DFT results

β-Ge3N4 (P63/m), +2% biaxial strain in the (0001) plane; PBE; effective mass of electrons: 0.21 m_e